Calculated properties

At the r²SCAN level, Co₄MnSe₈ in F4̄3m shows a site-resolved magnetic moment (Mn) of 3.73 μ_B.
At the r²SCAN level, KTlCu2F6 in Fm-3m shows a site-resolved magnetic moment (Cu) of 0.77 μ_B and a site-resolved magnetic moment (F) of 0.08 μ_B.